| formula | symmetry | system | method | remark | result |
|---|---|---|---|---|---|
| monoclinic zirconia | - | substitutional As impurity at the Zr site, spin magnetic moments of 1 and 0 μB in charge states -2 and -3, respectively | r2SCAN + one-dimensional multiphonon theory with HSE06 coupling | one charge is never the lowest (negative U); the same atoms are lower as another defect; such values missed their lab check badly, and real capture can be far faster | direct MPE electron capture cross section at 300 K (initial charge -2) 6.8e-21 cm² |
| α-alumina | R-3c, #167 | complex formed by a substitutional Mg impurity at the Al site and a substitutional Mg impurity at the Al site, charge +1, spin 3/2, about C1 symmetry, nucleus: Mg with 6 O at 1.94 to 2.18 Å, part of the defect, 1.99 Å from the atom with the most spin | HSE06 | the ground state is unsure; the isotropic part lacks core polarization | isotropic hyperfine constant a(²⁵Mg) 2.09 MHz; axial component b of the ²⁵Mg hyperfine tensor (A<sub>∥</sub> = A<sub>iso</sub> + 2b) -0.31 MHz |
| pentatitanium trisilicide | P6<sub>3</sub>/mcm, #193 | interstitial Cr atom | RPBE on r2SCAN geometries | - | μ(Cr) 1.62 μ_B |
| a shorted capacitor of wurtzite Zn0.67Mg0.33O (0001) between Ta-ended TaC(111) electrodes | - | 8 cation planes thick, ordered alloy with zigzag chains of the rarer cation, rock-salt TaC strained to fit the film, single domain, planes counted from the interface that the polarization points away from | r2SCAN+rVV10 | not checked against measurements; an interface reacted | cation ⟨q<sub>Bader</sub>⟩ in cation layer 1 1.00 e; cation ⟨q<sub>Bader</sub>⟩ in cation layer 2 1.40 e; cation ⟨q<sub>Bader</sub>⟩ in cation layer 3 1.41 e; cation ⟨q<sub>Bader</sub>⟩ in cation layer 4 1.41 e; cation ⟨q<sub>Bader</sub>⟩ in cation layer 5 1.41 e; cation ⟨q<sub>Bader</sub>⟩ in cation layer 6 1.41 e |
| reaction dmap* → CH3CHCH2N(CH3)CH3* + O* on Ni/Si-terminated NiSi(010) (axes b < a < c) | - | dmap: 1-dimethylamino-2-propoxide | r2SCAN+rVV10//rev-vdW-DF2 | not checked against measurements | Δ<sub>r</sub>E for separately adsorbed species -1.32 eV |
| gas-phase reaction CH2CCHCHCHCCH → CHCCHCHCHCCH + H | - | - | optB88-vdW//PBE0-D3(BJ) | - | heat of reaction, ΔH, at 298 K 336.1 kJ mol⁻¹ |
| fluorinated beta-Ga<sub>2</sub>O<sub>3</sub>(010), 11.6 F/nm² | - | reaction Ga(en)* + 3 F* → Ga vacancy + GaF3(en)(g) (en = ethylenediamine) at a top Ga atom (originally bonded to 3 F and 2 O), lateral cell area of 1.37 nm² | ωB97M-V//r2SCAN+rVV10 | not checked against measurements; the surface is metastable, as it has a lower form | etch product desorption energy 6.19 eV |
| excess Au atom dissolved in fluorosilicate glass (SiOF) at 7% F | - | q = 0, average of the lowest-energy sites of the cells | r2SCAN+rVV10 on r2SCAN geometries | not checked against measurements; the glass is a bond-switching model | E<sub>sol</sub> vs. bulk Au 3.12 eV; solution energy referenced to the isolated Au atom -0.70 eV |
| rock salt-type GaN:Sr,Hf (4.17% Sr, 4.17% Hf, relative to all cations) | - | stress-free, Ga<sub>44</sub>Sr<sub>2</sub>Hf<sub>2</sub>N<sub>48</sub> SQS supercell, one configuration | r2SCAN+rVV10 | - | mean atomic charge of Ga from Bader analysis 1.73 e; mean atomic charge of Hf from Bader analysis 2.46 e; mean atomic charge of Sr from Bader analysis 1.42 e; mean atomic charge of N from Bader analysis -1.74 e |
| SiH2 adsorbed on Si-terminated Mo3Si(110) precovered with 14.8 Si per nm² | - | 1.35 nm² cell | r2SCAN+rVV10//rev-vdW-DF2 | the same calculation in rev-vdW-DF2 missed its lab check on clean surfaces; the surface itself rearranges; an adsorbed state may be short-lived; the layer has a lower arrangement that the search missed | E<sub>form</sub> using SiH<sub>4</sub> gas and H<sub>2</sub> gas as references -0.59 eV; ΔE<sub>ads</sub> relative to the clean surface (positive = weaker adsorption) 0.45 eV |
| rhenium-doped 2H-MoS<sub>2</sub> (P63/mmc) at a doping level of 3.7×10²⁰ atoms/cm³ (2% Mo-site substitution) | - | layered bulk crystal, periodic neutral dopants, pristine r2SCAN+rVV10 cell, no SOC | TASK on r2SCAN+rVV10 geometries | not checked against measurements; its carriers are neither clearly free nor bound; the conduction band edge is ill-defined | lowest majority-spin CBM sublevel shift (doped minus undoped) -0.088 eV; spectral weight of the lowest CBM-derived majority-spin level 13 %; doping-induced shift of the second-lowest majority-spin CBM sublevel -0.036 eV; spectral weight of the second-lowest level into which the conduction band edge splits, majority spin 74 % |
| short-circuited V/PbZr<sub>0.5</sub>Ti<sub>0.5</sub>O<sub>3</sub>/V heterostructure (tetragonal P4mm film, all layers (001)-oriented) | - | 17 cation planes thick, ending in PbO, ordered alloy, bcc V strained to fit the film, single domain, planes counted from the interface that the polarization points away from | r2SCAN+rVV10 | not checked against measurements; the electrode is strained by up to 5.3%; an interface reacted | cation ⟨q<sub>Bader</sub>⟩ in cation layer 13 1.40 e; cation ⟨q<sub>Bader</sub>⟩ in cation layer 14 2.46 e; cation ⟨q<sub>Bader</sub>⟩ in cation layer 15 1.39 e; cation ⟨q<sub>Bader</sub>⟩ in cation layer 16 2.45 e; cation ⟨q<sub>Bader</sub>⟩ in cation layer 17 0.52 e |
| GeSe in non-crystalline form | - | reaction Ge-Ge + H2S → Ge-SH + H-Ge of one molecule with one Ge-Ge bond, mean of representative bonds, n = 3 | rev-vdW-DF2 on r2SCAN+rVV10 geometries | barely checked against measurements; a learned potential made the glass; probably about 0.2 eV too low, to judge by coupled cluster on molecules; many such bonds gave no path; at some sites the attacked bond doesn't fully break; at some sites it includes the molecule's move from another atom, where it may react more easily | E<sub>a</sub> (from the molecule's lowest state next to the bond) 0.68 eV |
| gas-phase ligand exchange SnCl2 + Si(CH3)3(N(CH3)2) → Sn(N(CH3)2)Cl + SiCl(CH3)3 | - | - | PW6B95-D3(BJ)//ωB97X-D3(BJ) | not checked against measurements | activation enthalpy at 298 K relative to the separated reactants on the singlet surface 49.5 kJ mol⁻¹ |
| a single Sb adatom on Ta(100) | - | - | transition-state theory on PBEsol with r2SCAN+rVV10's prefactor | the same calculation in r2SCAN+rVV10 missed its lab check on barriers | single-path hopping rate in the most favourable direction at 25 °C 5.8e-22 s⁻¹; single-path hopping rate in the most favourable direction at 100 °C 3.7e-15 s⁻¹; single-path hopping rate in the most favourable direction at 250 °C 2.2e-07 s⁻¹; single-path hopping rate in the most favourable direction at 400 °C 0.0043 s⁻¹ |
| TiN | Fm-3m | Sc on Ti's site, rich limits set by the pure elements or spontaneous vacancies, ignoring other compounds | optB86b-vdW on r2SCAN geometries | not checked against measurements | solution energy of Sc under Ti-rich conditions, relative to bulk Sc -1.26 eV; solution energy of Sc under N-rich conditions, relative to bulk Sc -3.77 eV |
| hydroxylated wurtzite ZnO(0001) (5.6 bridging OH/nm²) | - | C atom (in C8H21N2Sn; bonded to 3 H and N; one of 4 alike) of the adsorbed product of the step O-H* + Sn(tBu)(NMe2)3 → O-Sn(tBu)(NMe2)2* + HNMe2, surface concentration Γ = 0.92 nm⁻² | r2SCAN ΔSCF on r2SCAN+rVV10 geometries | not checked against measurements; the slab has an unscreened polarization field; the product may have lower forms | core-level C 1s binding-energy shift (relative to C bonded to 3 H and N in gaseous Sn(tBu)(NMe2)3) -2.32 eV; initial-state part of the C 1s shift (relative to C bonded to 3 H and N in gaseous Sn(tBu)(NMe2)3) -0.98 eV; final-state (screening) part of the C 1s shift (relative to C bonded to 3 H and N in gaseous Sn(tBu)(NMe2)3) -1.34 eV |
| wurtzite GaN | P63mc | In on Ga's site next to Mn on Ga's site, charge +1, spin 3/2, about C1 symmetry, nucleus: Ga with 4 N at 1.93 to 1.99 Å, 3.21 Å from the atom with the most spin | DD-PBE0 on HSE06 geometries | the isotropic part lacks core polarization | isotropic hf interaction constant a of ⁶⁹Ga 24.2 MHz; ⁶⁹Ga anisotropic hyperfine parameter b (A∥ = a + 2b) 2.09 MHz |
| aqueous-phase oxidation of the germanium–silicon bond in GeH(SiH<sub>3</sub>)(OH)-SiH<sub>3</sub> (a model cluster for SiGe) using H<sub>2</sub>O<sub>2</sub> as the oxidant along with HF | - | 3 extra explicit H2O, preassociated etchant at 1 mol/L, multistep oxidation | ωB97M-V/SMD//B3LYP-D4 | this method missed its lab check; the change with temperature is unreliable; ωB97M-V's barriers for Ge and SiGe are far above those from measured etch rates | maximum Gibbs energy rise from the reactants or any minimum to a later transition state at 80 °C 85.0 kJ mol⁻¹; log10(k<sub>Eyring</sub>/s⁻¹) per bond at 80 °C with 1 mol/L pre-associated etchant 0.3 |
| Ge(100)-(2×1), with one H on each dimer atom | - | reaction Ge-H* + GaMe3 → Ge-Me* + GaHMe2 (ligand's swap with surface hydrogen), 1.28 nm² cell | transition-state theory on ωB97M-V//r2SCAN+rVV10 | not checked against measurements | log k (base 10, s⁻¹) referenced to the adsorbed state, T = 300 °C -0.5; log k (base 10, s⁻¹) referenced to the adsorbed state, T = 400 °C 1.3 |
| cubic gallium antimonide | - | complex formed by a substitutional Te impurity at the Sb site and a Ga antisite on the Sb site, charge -1, atom: Ga with 4 Ga at 2.42 to 2.43 Å, part of the defect | r2SCAN ΔSCF | such values missed their lab check, which had only other elements; one k-point can split like atoms by about 0.3 eV | Ga 2p core-level shift relative to the perfect crystal -1.45 eV; Ga 2p initial-state CLS vs. defect-free bulk -1.24 eV; final-state term of the Ga 2p CLS (referenced to the defect-free bulk) -0.21 eV |
| near-interface trivalent silicon (two Si back bonds, one O back bond), Al<sub>2</sub>O<sub>3</sub> on Si(001) | - | 0.6 Å into the Si from interface 1, the upper (001) face of Si against Al2O3, total charge 0, reaction: Si-H + NH3 → Si-NH2 + H2 | r2SCAN+rVV10 | one path at one site in one model; the bonds that change differ from those named; not checked against measurements | relative energy of the initial configuration (zero: neutral passivated defect alone + gaseous NH<sub>3</sub>) -0.10 eV; TS energy vs. isolated neutral passivated site + NH<sub>3</sub>(g) 0.90 eV |
| interstitial C near the interface of SiO2 on the polar faces of 4H-SiC (model 3) | - | 0.6 Å into the amorphous SiO2 from interface 2, the C face, (000-1), of 4H-SiC against SiO2, bonded to 1 C + 1 O at charge +2, bonded to 1 C + 1 H + 1 O + 1 Si at charge -2 | HISS | one site in one model; shallow levels aren't counted; includes a wider rearrangement of the stack; the defect moves or rebonds away from this site | favoured charge state with the Fermi energy at the 4H-SiC VBM 2 e; equilibrium defect charge with E<sub>F</sub> aligned to the bottom of the conduction band of 4H-SiC -2 e |
| a-InGaO (In:Ga = 3:1) | - | In atom (bonded to 6 O; to 5 O without the defect; 3.70 Å from the defect) at an O vacancy (charge +2; the missing O was bonded to 4 In; nearest metals In at 2.2 Å, In at 2.4 Å, In at 2.7 Å, In at 2.7 Å and In at 3.3 Å) | r2SCAN | not checked against measurements; a learned potential made the glass; includes a lasting rearrangement of the glass; without the cell's charged background, about 0.2 eV higher per unit of positive charge; with the core hole its sign may differ | In 1s binding energy shift in the initial-state approximation, relative to the In mean in the pristine film -0.04 eV; initial-state In 1s core-level binding energy shift relative to the same atom in the defect-free structure -0.14 eV |